First-principles data

At the DFT-PBEsol level, Ga1 Ni1 Ta1 (space group P-62m) shows an incompressibility of 207 GPa.
At the PET-OMat-S (machine-learned potential) level, beta-Co2As2O7 (remark: doubtful: the cell is unstable against strain in DFT) shows an incompressibility of 111 GPa.
At the PET-OMat-S (machine-learned potential) level, Cr1 Rh2 (space group I4_1/amd) shows an incompressibility of 199 GPa.
At the PET-OMAD-S (machine-learned potential) level, Al8 As7 Cd2 P1 S2 (space group Pm) shows an incompressibility of 68 GPa.